trigonal Ir2P2Sr (space group #154) / r²SCAN / modulus of rigidity (G) 58.7 GPa / modulus of elasticity 155 GPa / Poisson's ratio (μ) 0.32 / density 9.54 g/cm3 / bulk modulus of elasticity 142 GPa / elastic anisotropy (universal index) 0.54
tetragonal Cl4MnRb2 (space group #139) / r2SCAN+U+rVV10 / antiferromagnetic ordering temperature 49 K / magnetic transition temperature from mean-field theory (MFT) 123 K / Curie-Weiss temperature θCW -135 K / spin-wave bandwidth 13 meV / maximum magnon velocity 6.8 km s⁻¹ [measured: Néel temperature 56 K (tetragonal)]